crystal	space group	functional	remark	result
RhGeTe3	R-3	r2SCAN+rVV10	-	computed band gap of the monolayer 0.75 eV; computed Eg,dir (monolayer) 1.18 eV; computed monolayer band gap with spin-orbit coupling 0.51 eV
CdNi2Cl6	P-31m	hybrid DFT (HSE06)	-	computed band gap of the monolayer 4.46 eV
Cs3OF	P21/m	hybrid DFT (HSE06)	The free layer's ionisation energy lies outside the usual range, so it may be wrong	computed band gap of the monolayer 1.21 eV
C10H22O4SeSn2	P-1	hybrid DFT (HSE06)	-	computed band gap of the monolayer 4.97 eV
ordered Ta2Se0.5S0.5	P4mm	r2SCAN+rVV10	-	computed band gap of the monolayer 0.00 eV
PdBrCl3	P1	hybrid DFT (HSE06)	-	computed band gap of the monolayer 1.72 eV
FePd2Se6	C2/m	r2SCAN+rVV10	-	computed band gap of the monolayer 0.46 eV; computed Eg,dir (monolayer) 0.52 eV
YAsO3	R-3	hybrid DFT (HSE06)	-	computed band gap of the monolayer 5.96 eV
plutonium tetraiodide	P-1	hybrid DFT (HSE06)	-	computed band gap of the monolayer 0.50 eV
molybdenum disulphide	P63/mmc	hybrid DFT (HSE06)	-	computed band gap of the monolayer 2.15 eV
BTe	R-3m	hybrid DFT (HSE06)	-	computed band gap of the monolayer 2.48 eV
CuNi(CN)4	Cmcm	r2SCAN+rVV10	-	computed band gap of the monolayer 1.64 eV; computed Eg,dir (monolayer) 1.68 eV
platinum(II) sulfate	Ibam	r2SCAN+rVV10	-	computed band gap of the monolayer 1.82 eV; computed Eg,dir (monolayer) 1.86 eV; computed monolayer band gap with spin-orbit coupling 1.72 eV
Ta3Te4Se2	C2/m	r2SCAN+rVV10	-	computed band gap of the monolayer 0.00 eV
P2TeS8	C2/m	hybrid DFT (HSE06)	-	computed band gap of the monolayer 1.80 eV
Ge4As2Te7	R-3m	hybrid DFT (HSE06)	-	computed band gap of the monolayer 0.38 eV
InGaSeS2	Cmc21	hybrid DFT (HSE06)	-	computed band gap of the monolayer 2.95 eV
AgAlP2Se6	C2	hybrid DFT (HSE06)	-	computed band gap of the monolayer 2.49 eV
calcium tellurite	Pca21	hybrid DFT (HSE06)	-	computed band gap of the monolayer 5.25 eV
In2Nb3Se4S2	P-6m2	r2SCAN+rVV10	-	computed band gap of the monolayer 0.00 eV
LuSeCl	Pmmn	hybrid DFT (HSE06)	-	computed band gap of the monolayer 3.19 eV
vanadyl phosphate	P4/n	hybrid DFT (HSE06)	-	computed band gap of the monolayer 4.03 eV
C12H8CoN2O6	C2/c	hybrid DFT (HSE06)	-	computed band gap of the monolayer 2.02 eV
LiCrBr4	P2/m	hybrid DFT (HSE06)	-	computed band gap of the monolayer 2.40 eV